crystal  space group  method  result
NdNiGa  Pnma, orthorhombic  r2SCAN  ωp 2.7 eV; rms electron speed at EF 0.31 ×10⁶ m/s; logarithmic moment ωln of the Eliashberg function 11 meV; Allen–Dynes root-mean-square phonon frequency ω2 14 meV; Eliashberg function moment 2∫ω α²F(ω) dω 97 meV²; median phonon energy weighted by α²F(ω)/ω 12 meV
CaCu5-type EuCu₅  -  PBEsol  spin-resolved plasma frequency (majority channel) 2.9 eV; majority-spin density of states at the Fermi level 0.37 per eV per atom; λep for majority-spin carriers 0.16; electron–phonon transport coupling constant λtr for majority-spin carriers 0.18; minority-spin plasma energy 3.7 eV; Fermi-level DOS of minority-spin electrons 0.25 per eV per atom
dihafnium selenide (Hf₂Se)  P6₃/mmc, hexagonal  r2SCAN  ωp 2.2 eV; rms electron speed at EF 0.33 ×10⁶ m/s; density of states at the Fermi level for both spins 0.37 per eV per atom; dimensionless electron–phonon coupling (EPC) strength λ 0.26; λtr 0.28; energy below which phonons contribute 50% of the transport coupling constant λtr 12 meV
Mg₃Pt₂Au  P4/mmm, tetragonal  PBEsol with spin–orbit coupling  ωp 6.2 eV; rms electron speed at EF 0.98 ×10⁶ m/s; logarithmic moment ωln of the Eliashberg function 10 meV; Allen–Dynes root-mean-square phonon frequency ω2 16 meV; Eliashberg function moment 2∫ω α²F(ω) dω 54 meV²; median phonon energy weighted by α²F(ω)/ω 8.5 meV
YZnGe  P6₃/mmc, hexagonal  r2SCAN  ωp 2.7 eV; rms electron speed at EF 0.57 ×10⁶ m/s; logarithmic moment ωln of the Eliashberg function 15 meV; Allen–Dynes root-mean-square phonon frequency ω2 17 meV; Eliashberg function moment 2∫ω α²F(ω) dω 56 meV²; median phonon energy weighted by α²F(ω)/ω 15 meV
BaSrAl2Ge2  P-3m1  r2SCAN  ωp 3.5 eV; rms electron speed at EF 0.55 ×10⁶ m/s; density of states at the Fermi level for both spins 0.42 per eV per atom; dimensionless electron–phonon coupling (EPC) strength λ 1.33; λtr 1.31; energy below which phonons contribute 50% of the transport coupling constant λtr 6.3 meV
BaPt₃Cu₂  P6/mmm, hexagonal  r2SCAN  ωp 3.6 eV; rms electron speed at EF 0.54 ×10⁶ m/s; logarithmic moment ωln of the Eliashberg function 11 meV; Allen–Dynes root-mean-square phonon frequency ω2 12 meV; Eliashberg function moment 2∫ω α²F(ω) dω 31 meV²; median phonon energy weighted by α²F(ω)/ω 11 meV
LaMg₂AuSn  I4mm, tetragonal  PBEsol with spin–orbit coupling  ωp 3.2 eV; rms electron speed at EF 0.47 ×10⁶ m/s; logarithmic moment ωln of the Eliashberg function 9.2 meV; Allen–Dynes root-mean-square phonon frequency ω2 14 meV; Eliashberg function moment 2∫ω α²F(ω) dω 61 meV²; median phonon energy weighted by α²F(ω)/ω 8.2 meV
Ba₃Nb₂O₇  I4/mmm, tetragonal  r2SCAN  ωp 3.3 eV; rms electron speed at EF 0.53 ×10⁶ m/s; logarithmic moment ωln of the Eliashberg function 32 meV; Allen–Dynes root-mean-square phonon frequency ω2 43 meV; Eliashberg function moment 2∫ω α²F(ω) dω 380 meV²; median phonon energy weighted by α²F(ω)/ω 41 meV
YPd₂Ge₂  I4/mmm, tetragonal  r2SCAN  plasma frequency along the a axis 4.6 eV; ħω_p,c 6.9 eV
ErZnGa  P6₃mc, hexagonal  r2SCAN  plasma frequency along the a axis 3.0 eV; ħω_p,c 1.6 eV
Zr₄Sb₂AsP  P3̄m1, trigonal  r2SCAN  ωp 2.4 eV; rms electron speed at EF 0.40 ×10⁶ m/s; logarithmic moment ωln of the Eliashberg function 17 meV; Allen–Dynes root-mean-square phonon frequency ω2 21 meV; Eliashberg function moment 2∫ω α²F(ω) dω 78 meV²; median phonon energy weighted by α²F(ω)/ω 19 meV
HfTa₂C₃  Immm, orthorhombic  PBEsol with spin–orbit coupling  plasma frequency along the a axis 6.8 eV; b-axis plasma energy 7.1 eV; ħω_p,c 6.2 eV
YRhAl  Pnma, orthorhombic  r2SCAN  plasma frequency along the a axis 3.8 eV; b-axis plasma energy 4.6 eV; ħω_p,c 2.1 eV
VSiAs  P4/nmm  r2SCAN  ωp 1.9 eV; rms electron speed at EF 0.36 ×10⁶ m/s; logarithmic moment ωln of the Eliashberg function 24 meV; Allen–Dynes root-mean-square phonon frequency ω2 30 meV; Eliashberg function moment 2∫ω α²F(ω) dω 89 meV²; median phonon energy weighted by α²F(ω)/ω 24 meV
C15 CaPt₂  Fd3̄m, cubic  r2SCAN  ωp 4.9 eV; rms electron speed at EF 0.49 ×10⁶ m/s; density of states at the Fermi level for both spins 0.72 per eV per atom; dimensionless electron–phonon coupling (EPC) strength λ 0.50; λtr 0.52; energy below which phonons contribute 50% of the transport coupling constant λtr 9.7 meV